Computed values

compound, space group, system, method, remark, result
Zr6FeSb2, P31m, "Hf substituting for Zr (14-fold site), 1 in 18", r2SCAN, -, mean density of states in a window of roughly ±0.4 eV centred on EF 0.906 states/eV per atom
cubic Zr2MoRh, "Fm-3m, No. 225", -, rev-vdW-DF2, -, calculated energy gap 0.00 eV
tetragonal SrPbSe2, "P4/mmm, No. 123", "substitutional indium on the lead site (In_Pb), sublattice concentration 1/8", r2SCAN, doubtful, cell spin magnetic moment 0.500 μB; maximum spin magnetic moment on a single atom 0.135 μB
Ca4IrO6, R-3c, "Si substituting for O, 1 in 24", PBEsol, -, cell spin magnetic moment 1.998 μB; maximum spin magnetic moment on a single atom 0.368 μB
monoclinic Si8CGe7, "Pm, No. 6", "substitutional aluminum on the silicon site (Al_Si) (site 3 of 8), sublattice concentration 1/16", r2SCAN, -, unit-cell edge length a 6.636 angstrom; unit-cell parameter b 3.822 angstrom; unit cell dimension c 12.75 angstrom; avg. dopant–NN distance (4 neighbors) 2.395 angstrom; relative change in volume per atom 0.673 %
orthorhombic YPt2Si, "Pnma, No. 62", -, HSE06, -, mean density of states in a window of roughly ±0.4 eV centred on EF 0.292 states/eV per atom
tetragonal CeSi2, "I4_1/amd, No. 141", "(1 1 0) slab, 10.0 Å thick film", HSE06, -, mean density of states in a window of roughly ±0.2 eV centred on EF 0.699 states/eV per atom
trigonal Rh2In2Sn, "P-3m1, No. 164", "(10-10) slab, 11.5 Å thick film", LDA, doubtful: it includes the strain energy of another functional's geometry, specific surface energy 1.61 J/m²
rhombohedral La2ZnPtO6, "R-3, No. 148", "neutral lanthanum vacancy (V_La), calculated in a cell of 30 atoms", r2SCAN, -, mean outward displacement of first-shell atoms from the defect site 0.133 angstrom; maximum displacement of a host atom from its unrelaxed position 0.196 angstrom
tetragonal CaY2Ru, "P4/mmm, No. 123", "(1 1 0) slab, 9.6 Å thick film", HISS, doubtful: it includes the strain energy of another functional's geometry, specific surface energy 1.05 J/m²
tetragonal CsO4Br, "I4_1/amd, No. 141", "(0 0 1) slab, 18.5 Å thick film", SevenNet-l3i5 (machine-learned potential), -, specific surface energy 0.07 J/m²
tetragonal SrMg2PtGe, "I4mm, No. 107", "neutral native platinum interstitial (Pt_i), 25-site supercell, all Δμ = 0 relative to the elemental phases", HSE06, doubtful: it includes the strain energy of another functional's geometry, formation energy -0.06 eV